Computed values

crystal	case	method	remark	result
conversion of Si(NH₂)(OSiH₃)₂(NHSiH₃) and H₂O to SiH₃(NH₂) and Si(OH)(NH₂)(OSiH₃)₂ in an aqueous medium	1 mol dm⁻³ in pure water, undissociated forms, no explicit solvent	r2SCAN-D4/SMD//B3LYP-D4	checked against only a few measurements	reaction Gibbs energy Δ_rG at 25 °C -36.4 kJ/mol
reaction in water from reactants H₃PO₄ and Si(OH)₃(NHSiH₃) to products SiH₃(NH₂) and Si(OH)₃(OP(O)(OH)₂)	1 mol dm⁻³ in pure water, undissociated forms, no explicit solvent	ωB97M-V/C-PCM//B3LYP-D4	checked against only a few measurements	reaction Gibbs energy Δ_rG at 25 °C -35.9 kJ/mol
conversion of SiH(OH)(NH₂)(SiH₃) and H₂O to Si(OH)₂(NH₂)(SiH₃) and H₂ in an aqueous medium	1 mol dm⁻³ in pure water, undissociated forms, no explicit solvent	ωB97M-V/SMD//B3LYP-D4	checked against only a few measurements	reaction Gibbs energy Δ_rG at 25 °C -86.3 kJ/mol; ΔE_elec of reaction -74.6 kJ/mol
conversion of H₂O₂ and SiH(SiH₃)₂(OSiH₃) to H₂O and Si(OH)(SiH₃)₂(OSiH₃) in an aqueous medium	1 mol dm⁻³ in pure water, undissociated forms, no explicit solvent	r2SCAN-D4/SMD//B3LYP-D4	checked against only a few measurements	reaction Gibbs energy Δ_rG at 25 °C -426.7 kJ/mol
reaction between H₃PO₄ and Si(OH)₃(OSiF₃) in aqueous solution giving Si(OH)₃(OP(O)(OH)₂) and SiF₃(OH)	1 mol dm⁻³ in pure water, undissociated forms, no explicit solvent	LC-ωPBE-D3(BJ)/SMD//B3LYP-D4	checked against only a few measurements	reaction Gibbs energy Δ_rG at 25 °C 6.6 kJ/mol
conversion of H₂O and S(GeH₃)(GeH₂OH) to GeH₂(OH)₂ and SH(GeH₃) in an aqueous medium	1 mol dm⁻³ in pure water, undissociated forms, no explicit solvent	LC-ωPBE-D3(BJ)/SMD//B3LYP-D4	checked against only a few measurements	reaction Gibbs energy Δ_rG at 25 °C 9.9 kJ/mol
solution reaction NH₃ + Hf(OH)₃(OHf(OH)₃) → Hf(OH)₃(NH₂) + Hf(OH)₄ (solvent: water)	1 mol dm⁻³ in pure water, undissociated forms, no explicit solvent	PBE0-D3(BJ)/SMD//B3LYP-D4	checked against only a few measurements	reaction Gibbs energy Δ_rG at 25 °C 81.0 kJ/mol
conversion of H₂O and GeH₂F(SiH₃) to H₂ and GeHF(OH)(SiH₃) in an aqueous medium	1 mol dm⁻³ in pure water, undissociated forms, no explicit solvent	DLPNO-CCSD(T)/CBS//B3LYP-D4 plus ωB97M-V/SMD solvation	checked against only a few measurements	reaction Gibbs energy Δ_rG at 25 °C -17.6 kJ/mol